Computed values

Compound	Symmetry	Method	Enthalpy of formation [eV atom⁻¹]
In3GaAlSb5	Cm	r2SCAN+SOC	-0.24
Hf5Te	C2/m	r2SCAN+D3(BJ)-ATM	-0.17